Computed values

Compound & Space group & Case & Method & Remark & Result \\
\hline
m-HfO$_{2}$ & - & W replacing Hf paired with Sn replacing Hf, charge +1, spin 1/2, about C1 symmetry, nucleus: Sn with 6 O at 2.02 to 2.17 Å, part of the defect, 3.65 Å from the atom with the most spin & PBEsol on HSE06 geometries & - & net unpaired spin inside the atomic Voronoi polyhedron 0.004 electrons \\
α-Al$_{2}$O$_{3}$ & No. 167 & La replacing Al paired with C replacing O, charge -1, spin 1/2, about C1 symmetry, nucleus: La with 7 O at 2.15 to 3.03 Å and 1 C at 2.32 Å, part of the defect, 2.32 Å from the atom with the most spin & PBEsol on HSE06 geometries & - & net unpaired spin inside the atomic Voronoi polyhedron 0.102 electrons \\
4H-SiC & No. 186 & Cl replacing C paired with As replacing Si, 4H polytype, charge -1, spin 1/2, on the hexagonal site of C and the hexagonal site of Si, about C1 symmetry, nucleus: Si with 4 C at 1.88 to 1.89 Å, 2.66 Å from the atom with the most spin & HSE & - & net unpaired spin inside the atomic Voronoi polyhedron 0.062 electrons; l = 0 projected spin population in the atom's PAW sphere 0.002 electrons; local p-channel spin population (PAW-sphere projection) 0.003 electrons; d contribution to the site's PAW-sphere spin magnetisation 0.014 electrons \\
diamond cubic Si & Fd-3m & Au on Si's site next to interstitial Fe, charge -1, spin 2, about Cs symmetry, nucleus: Au with 4 Si at 2.32 to 2.44 Å and 1 Fe at 2.53 Å, part of the defect, 2.53 Å from the atom with the most spin & HSE & the ground state is unsure & net unpaired spin inside the atomic Voronoi polyhedron 0.117 electrons; local p-channel spin population (PAW-sphere projection) 0.048 electrons; d contribution to the site's PAW-sphere spin magnetisation 0.022 electrons \\
ZB GaAs & - & Ir in an interstitial position, charge +2, spin 1/2, about Cs symmetry, nucleus: Ga with 4 As at 2.44 to 2.47 Å, 4.1 Å from the atom with the most spin, mean of 2 alike & PBEsol on HSE06 geometries & - & net unpaired spin inside the atomic Voronoi polyhedron 0.025 electrons \\
hexagonal La$_{2}$O$_{3}$ & - & H in an interstitial position paired with Zr replacing La, charge +1, spin 1/2, about C1 symmetry, nucleus: La with 7 O at 2.35 to 2.73 Å, 3.44 Å from the atom with the most spin & DD-PBE0 on HSE06 geometries & this charge is never the stable one & net unpaired spin inside the atomic Voronoi polyhedron 0.011 electrons \\
low quartz (SiO$_{2}$) & - & Sn replacing Si paired with S replacing O, charge +3, spin 1/2, about C1 symmetry, nucleus: S with 2 O at 1.55 Å, part of the defect and with the most spin & HSE & - & net unpaired spin inside the atomic Voronoi polyhedron 0.638 electrons; l = 0 projected spin population in the atom's PAW sphere 0.019 electrons; local p-channel spin population (PAW-sphere projection) 0.434 electrons; d contribution to the site's PAW-sphere spin magnetisation 0.008 electrons \\
sinoite (Si$_{2}$N$_{2}$O) & - & Cr replacing Si, charge -2, spin 2, about C1 symmetry, nucleus: Si with 1 O at 1.65 Å and 3 N at 1.65 to 1.76 Å, 3.03 Å from the atom with the most spin & HSE & - & net unpaired spin inside the atomic Voronoi polyhedron 0.013 electrons; l = 0 projected spin population in the atom's PAW sphere 0.002 electrons; local p-channel spin population (PAW-sphere projection) 0.004 electrons; d contribution to the site's PAW-sphere spin magnetisation 0.003 electrons \\
tetragonal SrTiO$_{3}$ & No. 140 & Ag replacing Ti, charge 0, spin 1/2, about C1 symmetry, nucleus: Ti with 6 O at 1.87 to 2.05 Å, 3.96 Å from the atom with the most spin, mean of 2 alike & HSE & this charge is never the stable one; some of the distortion may be the host's own & net unpaired spin inside the atomic Voronoi polyhedron 0.020 electrons; l = 0 projected spin population in the atom's PAW sphere 0.003 electrons; local p-channel spin population (PAW-sphere projection) 0.009 electrons; d contribution to the site's PAW-sphere spin magnetisation 0.018 electrons \\
bixbyite In$_{2}$O$_{3}$ & - & Ru replacing In, charge +1, spin 1, on the In site with 6 O at a mean 2.18 Å, about Ci symmetry, nucleus: In with 6 O at 2.12 to 2.29 Å, 3.34 Å from the atom with the most spin, mean of 2 alike & HSE & - & net unpaired spin inside the atomic Voronoi polyhedron 0.009 electrons; l = 0 projected spin population in the atom's PAW sphere 0.005 electrons; local p-channel spin population (PAW-sphere projection) 0.005 electrons; d contribution to the site's PAW-sphere spin magnetisation 0.001 electrons \\
cubic Y$_{2}$O$_{3}$ & - & H in an interstitial position paired with Hf replacing Y, charge -1, spin 1/2, on the Y site with 6 O at a mean 2.28 Å, about C1 symmetry, nucleus: Y with 6 O at 2.25 to 2.38 Å, 3.8 Å from the atom with the most spin & HSE & - & net unpaired spin inside the atomic Voronoi polyhedron 0.161 electrons; l = 0 projected spin population in the atom's PAW sphere 0.008 electrons; local p-channel spin population (PAW-sphere projection) 0.025 electrons; d contribution to the site's PAW-sphere spin magnetisation 0.073 electrons; f component of the site's PAW-sphere spin magnetisation 0.004 electrons \\
zincblende InP & - & Ga replacing P, charge 0, spin 1, about C3v symmetry, nucleus: P with 4 In at 2.53 to 2.56 Å, 4.34 Å from the atom with the most spin, mean of 3 alike & HSE & the ground state is unsure & net unpaired spin inside the atomic Voronoi polyhedron 0.026 electrons; l = 0 projected spin population in the atom's PAW sphere 0.001 electrons; local p-channel spin population (PAW-sphere projection) 0.013 electrons; d contribution to the site's PAW-sphere spin magnetisation 0.001 electrons \\